DFT results

At the RPBE level, Mg_2 cluster on TiN(111) with F at 100% of the next-layer N sites (best structure from the search, no reaction with the substrate) (remark: the same calculation in r2SCAN+rVV10 missed its lab check; an idealized termination) shows a cluster binding energy per atom vs. separated adatoms on the surface (positive = bound) of 0.20 eV, a detachment energy of one atom to an isolated adatom of 0.39 eV, an energy per atom relative to the bulk metal of 1.11 eV and an E_b = (E_slab + n E_atom − E_cluster/slab)/n of 0.22 eV. According to r²SCAN+rVV10, a 6-atom Re cluster on bare TiC(100) (lowest form found, unreacted with the surface) (remark: this method missed its lab check) has a cluster binding energy per atom vs. separated adatoms on the surface (positive = bound) of 1.57 eV, a detachment energy of one atom to an isolated adatom of 2.60 eV, an energy per atom relative to the bulk metal of 1.76 eV, an E_b = (E_slab + n E_atom − E_cluster/slab)/n of 6.20 eV, an energy cost of dividing into two surface-bound clusters with 4 and 2 atoms of 2.95 eV and an energy cost of dividing into two surface-bound clusters with 3 and 3 atoms of 4.94 eV. According to rev-vdW-DF2, a 6-atom Ag cluster on hydroxylated monoclinic HfO₂(-111), with 2.3 terminal OH and 2.3 bridging OH per nm² (best structure from the search, no reaction with the substrate) (remark: the same calculation in r2SCAN+rVV10 missed its lab check) has a cluster binding energy per atom vs. separated adatoms on the surface (positive = bound) of 1.16 eV, a detachment energy of one atom to an isolated adatom of 1.77 eV, an energy per atom relative to the bulk metal of 0.99 eV, an E_b = (E_slab + n E_atom − E_cluster/slab)/n of 1.78 eV, an energy cost of dividing into two surface-bound clusters with 4 and 2 atoms of 1.04 eV and an energy cost of dividing into two surface-bound clusters with 3 and 3 atoms of 1.92 eV. According to r²SCAN+rVV10, a 6-atom Bi cluster on bare rutile TiO2(110) (lowest form found, unreacted with the surface) (remark: this method missed its lab check; depends on the slab's thickness) has a cluster binding energy per atom vs. separated adatoms on the surface (positive = bound) of 1.28 eV, a detachment energy of one atom to an isolated adatom of 1.10 eV, an E_b = (E_slab + n E_atom − E_cluster/slab)/n of 2.22 eV, an energy cost of dividing into two surface-bound clusters with 4 and 2 atoms of 1.15 eV and an energy cost of dividing into two surface-bound clusters with 3 and 3 atoms of 0.76 eV. According to r²SCAN+rVV10, an adsorbed niobium cluster of 3 atoms on clean distorted cubic TaN(100) (best structure from the search, no reaction with the substrate) (remark: this method missed its lab check; rests on an intact structure that is metastable against reacting with the surface; the slab's magnetism may be an artefact; a soft, vacancy-free slab, unlike the real crystal) has a cluster binding energy per atom vs. separated adatoms on the surface (positive = bound) of 1.10 eV, an energy per atom relative to the bulk metal of 1.54 eV and an E_b = (E_slab + n E_atom − E_cluster/slab)/n of 5.22 eV. At the rev-vdW-DF2 level, a 3-atom Mg cluster on bare β-Si3N4(0001) (lowest form found, unreacted with the surface) (remark: the same calculation in r2SCAN+rVV10 missed its lab check; the intact adatom is only metastable; the surface is metastable, as it has a lower form) shows a cluster binding energy per atom vs. separated adatoms on the surface (positive = bound) of 0.06 eV and a detachment energy of one atom to an isolated adatom of 0.02 eV. At the DFT-PBEsol level, a 2-atom Bi cluster on monolayer MoTe2 (lowest form found, unreacted with the surface) (remark: the same calculation in r2SCAN+rVV10 missed its lab check) shows a cluster binding energy per atom vs. separated adatoms on the surface (positive = bound) of 1.24 eV, a detachment energy of one atom to an isolated adatom of 2.48 eV and an E_b = (E_slab + n E_atom − E_cluster/slab)/n of 1.70 eV. At the HSE06+D3(BJ)//r²SCAN+rVV10 level, Pd_2 supported on non-terminated Si(100) with a p(2×2) buckled-dimer structure (best structure from the search, no reaction with the substrate) (remark: the same calculation in r2SCAN+rVV10 missed its lab check; an atom lies within the surface; the intact adatom is only metastable) shows a cluster binding energy per atom vs. separated adatoms on the surface (positive = bound) of -0.05 eV and a detachment energy of one atom to an isolated adatom of -0.11 eV.